Calculated properties

We ran r2SCAN+rVV10 on TeF4 (space group #15) and found that its EFG Vzz (Te) is -44.9 ×10²¹ V/m² and its asymmetry parameter η of the Te EFG tensor is 0.31.
We ran r2SCAN+U on SrMoO3 (space group #12) and found that its net spin moment is 0.00 Bohr magnetons per atom.
When RbK2MnBr6 (space group #14) is calculated with r2SCAN+U+rVV10, the site-resolved magnetic moment (Mn) is 4.02 μB.
We ran r2SCAN on CaZnSn (space group #194) and found that its electronic density of states N(EF) with SO coupling is 0.10 per eV per atom.
We ran HSE06 on Rb3K2TlF6 (space group #12) and found that its calculated minimum vertical gap between the valence and conduction bands is 5.45 eV, its calculated fundamental gap including spin–orbit effects is 5.16 eV and its calculated direct band gap with SOC is 5.16 eV.
When Na2PbPuCl8 (space group #10) is calculated with r2SCAN+U, the average Bader charge of Na is 0.89 e, the average Bader charge of Pb is 1.37 e, the average Bader charge of Pu is 2.31 e and the average Bader charge of Cl is -0.68 e.
We ran r2SCAN on YbNiB4 (space group #55) and found that its L* is 70, its a* value is 5, its CIELAB yellow-blue coordinate b* is 3 and its CIELAB chroma C* is 6.
When Li2BiS3 (space group #2) is calculated with r2SCAN, the energy above the convex hull is 46 meV per atom, the cohesive energy (E_coh) is 3.28 eV atom⁻¹, the crystallographic density Dx is 4.05 g/cc and the formation energy E_f calculated with spin–orbit coupling (SOC) is -0.849 eV atom⁻¹.